Computed values

formula; symmetry; system; experiment; functional; remark; surface energy γ [J/m^2]
ordered TaAs0.5P0.5; Imm2, #44; (010) surface, 3.4 Å thick layer; -; DFT-LDA; doubtful: it includes the strain energy of another functional's geometry; 2.25
RhAuPb4; I422; (100) surface, 13.9 Å film; -; PET-OMat-S (machine-learned potential); -; 0.34
BaSeS; Cc; (010) surface, 4.9 Å film; -; SevenNet-0+D3(BJ) (machine-learned potential); -; 0.50
GeSiW; C2/m, #12; (001) surface, 12.2 Å thick layer; -; DFT (PBE); -; 1.27
ordered Sn0.25Si0.75C; P3m1, #156; (11-20) surface, 4.8 Å thick layer; -; MACE-MPA-0 (machine-learned potential); -; 1.89
ordered Sc0.6Ga0.4N; C2/m, #12; (100) surface, 4.5 Å thick layer; -; PW91; doubtful: it includes the strain energy of another functional's geometry; 2.91
B20 RuGe; P213; (001) surface, 7.3 Å film; -; TPSS; doubtful: it includes the strain energy of another functional's geometry; 1.87
Nb; -; (110) surface, 13.8 Å thick layer; Nb (Im-3m): mean surface energy = 2.1 J/m² (high temperature, printed temperature unit doubtful); PET-OMAD-S (machine-learned potential); -; 2.12
Cu2S3Sn; Cc, #9; (010) surface, 5.7 Å thick layer; -; SCAN; doubtful: it includes the strain energy of another functional's geometry; 0.50
BrMg2P; R3m, #160; (11-20) surface, 4.2 Å thick layer; -; DFT (PBE); -; 0.31
GeSiO4; Cmmm; (010) surface, 6.1 Å film; -; MACE-MPA-0+D3(BJ) (machine-learned potential); -; 1.21
TiVS2; Pmc21; (010) surface, 17.4 Å film; -; DFT (PBEsol); -; 1.85